orthorhombic CaIrSb (No. 62) | r2SCAN meta-GGA | solar absorptivity of a planar surface 46 % | plasmonic quality factor −ε1/ε2 at 555 nm 0.13 | power reflection coefficient at 555 nm 52 % | visible light transmittance of a film 10 nm thick 44 % | absolute reflectance anisotropy between polarizations at 555 nm 19 points
trigonal ScNbNi2P16 (No. 149) | r2SCAN meta-GGA | solar absorptivity of a planar surface 46 % | plasmonic quality factor −ε1/ε2 at 633 nm 0.00 | power reflection coefficient at 633 nm 46 % | visible light transmittance of a film 10 nm thick 28 % | absolute reflectance anisotropy between polarizations at 633 nm 2 points | intermediate-to-maximum principal plasma frequency ratio 0.64
hexagonal VWP2 (No. 194) | r2SCAN meta-GGA | solar absorptivity of a planar surface 46 % | plasmonic quality factor −ε1/ε2 at 633 nm 0.00 | power reflection coefficient at 633 nm 50 %
cubic BeAlB (No. 216), wavelength: 250, thickness: 10 | DFT (PBEsol) | solar absorptivity of a planar surface 66 % | visible light transmittance of a film 10 nm thick 55 % | width of the photon-energy interval showing hyperbolic behaviour 0.00 eV | absolute reflectance anisotropy between polarizations at 250 nm 0 points